Simulation summary

crystal  system  functional  remark  H-O distance at the transition state (a bond that the reaction forms) [Å]  Ge-Si distance at the transition state (a bond that the reaction forms) [Å]  Ge-H distance at the transition state (a bond that the reaction breaks) [Å]  O-Si distance at the transition state (a bond that the reaction breaks) [Å]  lower bound on the transition state's imaginary frequency [cm-1]
SiOCH model surface of methylated a-SiO₂ (2.8 Si-CH₃/nm², 1.4 OH/nm²)  reaction GeH4 → GeH3* + H* (with the H going to the surface's O, opening one of the surface's Si-O bonds), surface cell area 1.45 nm²  r2SCAN+rVV10  one patch of a glass that a learned potential made; the slab may have a lower form  1.01  2.83  2.17  1.92  230